Q: What does HSE06 give for a complex of phosphorus on the silicon site and the hydrogen interstitial in β-silicon nitride (net spin 1 μB at charge -1 and 0 μB at charge -2) (remark: it has rearranged away from the named sites; one charge is never the lowest (negative U); such values missed their lab check)?
A: The spectral width of the emission at T = 0 K (h⁺ capture, initial q = -2) is 0.64 eV.

Task: estimate the r2SCAN result for Nb on Hf's site next to a vacancy of O in monoclinic HfO2 in P21/c (on the O site with 4 Hf neighbours at a mean 2.20 Å, net spin 2 μB at charge -1 and 1 μB at charge -2) (remark: the host also self-traps holes; such values missed their lab check).
Answer: spectral width of the emission at T = 0 K (h⁺ capture, initial q = -2) 0.46 eV

Task: estimate the HISS result for a complex of titanium on the silicon site and the carbon vacancy in 4H-silicon carbide in P6_3mc, no. 186 (on the hexagonal site of C and the quasi-cubic site of Si, net spin 0 μB at charge +2 and 1 μB at charge +1) (remark: such values missed their lab check).
Answer: emission FWHM at 0 K for electron capture in charge state +2 0.37 eV and spectral width of the emission at T = 0 K (h⁺ capture, initial q = +1) 0.38 eV